DFT results

Task: estimate the DFT-PBE result for HfSi$_5$C$_4$Ge$_2$ (space group Pmm2, no. 25) ((100) plane strained biaxially by -0.8%).
Answer: longest distance from Ge to its first shell of neighbours 2.394 Å and strain normal to the (100) plane 0.492 %